Calculated properties

KGd2CuS4 (space group Cmcm)
functional: r2SCAN
density of states effective mass for electrons: 1.1 mₑ
conduction-band effective DOS at 300 K: 2.9e+19 cm⁻³
separation between the lowest conduction band and the next one of the same spin: 0.00 eV
effective mass (holes): 1.1 mₑ
hole DOS effective mass: 1.6 mₑ
effective density of states for holes at T = 300 K: 5.1e+19 cm⁻³

CaAu2Zn4 (space group P4_2/mnm)
functional: r2SCAN
imaginary part of the interband dielectric function at 0.5 eV: 86
imaginary part of the interband dielectric function at 0.75 eV: 51
imaginary part of the interband dielectric function at 1 eV: 30
imaginary part of the interband dielectric function at 1.25 eV: 25
imaginary part of the interband dielectric function at 1.5 eV: 20
imaginary part of the interband dielectric function at 2 eV: 20

Ca3ZnGa (space group Cmcm)
functional: r2SCAN
Ca–Ga nearest-neighbor distance: 3.12 Å
Ca–Zn nearest-neighbor distance: 3.13 Å

Ba4LaTa3O12 (space group Im-3m)
functional: r2SCAN
volume-normalised absorption cross-section of a small spherical particle in water over 400–700 nm: 3.4 μm²/μm³
volume-normalised absorption cross-section of a small spherical particle in water over 700–1350 nm: 28 μm²/μm³